Simulation summary

NiGaSn [F-43m] | PBEsol+SOC | phonon energy below which half of the resistivity at 77 K lies 14 meV
orthorhombic CaNbO3 | r²SCAN | plasma energy (a) 4.2 eV | plasma energy (b) 4.0 eV | plasma energy (c) 3.9 eV